{"formula": "F3In2", "sg": "#12", "xc": "HSE06 with spin–orbit coupling", "undoped thermopower at 900 K with ∇T along the direction of best electrical conduction [μV/K]": 18, "intrinsic S at T = 900 K along the principal axis with the second-largest σ [μV/K]": -274, "zero-doping Seebeck coefficient at 900 K in the third most conductive principal direction [μV/K]": -707}
{"formula": "ordered MgSiAs0.5P1.5", "sg": "#5", "xc": "DFT (r2SCAN)", "static k value": 10.3}
{"formula": "BaGe6N8", "sg": "#44", "case": "conduction electrons", "xc": "r2SCAN with spin–orbit coupling", "300 K Seebeck coefficient when doped to 1e+18 carriers per cubic centimeter [μV/K]": -563, "300 K Seebeck coefficient when doped to 1e+19 carriers per cubic centimeter [μV/K]": -367, "300 K Seebeck coefficient when doped to 1e+20 carriers per cubic centimeter [μV/K]": -187, "300 K Seebeck coefficient when doped to 1e+21 carriers per cubic centimeter [μV/K]": -53}
{"formula": "CrPS3Se", "sg": "#12", "case": "600 K", "xc": "r2SCAN+rVV10", "wavenumber below which modes carry 50% of the heat in a polycrystal with 100 nm grains [1/cm]": 55, "wavenumber below which modes carry 90% of the heat in a polycrystal with 100 nm grains [1/cm]": 143}
{"formula": "Sr3Nb2O7", "sg": "I4/mmm", "xc": "DFT (r2SCAN)", "per cent change in a-axis length for a unit-cell volume change of 1 per cent": 0.32, "percent expansion of the c axis for 1% volume expansion": 0.36}
{"formula": "Ag3BiS3", "sg": "#161", "xc": "HSE06 with spin–orbit coupling", "intrinsic S at T = 900 K (DOS scattering model) [μV/K]": 631}
{"formula": "ClO4Tl", "sg": "#62", "case": "conduction electrons", "xc": "HSE06 with spin–orbit coupling", "peak thermoelectric power factor per relaxation time at 300 K [×10¹⁰ W/(m K² s)]": 12, "peak thermoelectric power factor per relaxation time at 600 K [×10¹⁰ W/(m K² s)]": 28, "peak thermoelectric power factor per relaxation time at 900 K [×10¹⁰ W/(m K² s)]": 36}
{"formula": "CuPtRhS4", "sg": "Imma", "case": "at 600 K", "xc": "DFT (r2SCAN)", "median mean free path of heat-carrying phonons [nm]": 62, "median heat-carrier speed [km s⁻¹]": 2.7, "median lifetime of the phonons responsible for heat conduction [ps]": 21}
{"formula": "AgBa3O6Pd", "sg": "#167", "xc": "DFT (r2SCAN)", "remark": "has imaginary modes; may be too low, without LO-TO splitting", "ω_max [1/cm]": 545}
{"formula": "AgRb2S4V", "sg": "#70", "xc": "r2SCAN with spin–orbit coupling", "intrinsic σ/τ at 900 K [×10¹⁸ per Ω m s]": 0.00086}
{"formula": "NbSeI", "sg": "R3m", "xc": "r2SCAN+rVV10", "ω_max [1/cm]": 311, "average phonon frequency ⟨ω⟩ [1/cm]": 154, "Debye temp. (from avg. phonon frequency) [K]": 296, "largest phonon band gap [1/cm]": 43, "E_ZPE [meV/atom]": 28.7, "constant-volume specific heat (Cv, 298 K) [J/(g K)]": 0.237}
{"formula": "Ca11Al14O32", "sg": "C2", "xc": "DFT (r2SCAN)", "maximum longitudinal piezoelectric stress coefficient [C/m²]": 0.21, "maximum longitudinal piezoelectric coefficient d33* [pC/N]": 2.2, "max. shear d coefficient [pC/N]": 3.9, "unsigned hydrostatic piezo coefficient dh [pC/N]": 0.1, "maximum longitudinal g coefficient [mV m/N]": 38.8, "max. coupling kt² [%]": 0.5}
{"formula": "AsBa2MgSb", "sg": "#36", "xc": "r2SCAN+rVV10", "constant-volume specific heat (Cv, 298 K) [J/(g K)]": 0.243}
{"formula": "ordered Ga0.875Al0.125Sb", "sg": "#216", "xc": "r2SCAN+rVV10", "pressure coefficient dω/dp of the highest optical phonon [cm-1/GPa]": 7.3, "mode gamma of the highest-energy phonon": 1.27, "minimum of −∂ln ωi/∂ln V over modes with ωi ≥ 50 cm-1": -1.8, "volumetric elastic modulus [GPa]": 56}
{"formula": "AuLaS3Sr", "sg": "#63", "case": "holes", "xc": "HSE06 with spin–orbit coupling", "900 K Seebeck coefficient when doped to 1e+18 carriers per cubic centimeter [μV/K]": 748, "900 K Seebeck coefficient when doped to 1e+19 carriers per cubic centimeter [μV/K]": 550, "900 K Seebeck coefficient when doped to 1e+20 carriers per cubic centimeter [μV/K]": 354, "900 K Seebeck coefficient when doped to 1e+21 carriers per cubic centimeter [μV/K]": 176}
{"formula": "Ba2CoO7Si2", "sg": "#15", "xc": "r2SCAN+U and HSE06", "electronic part of the relative permittivity (εel)": 2.95, "ε_ionic": 6.05, "index of refraction (n)": 1.72, "linear birefringence": 0.025, "below-gap reflectance": 0.070, "electronic polarizability [Å³ per formula unit]": 16.9}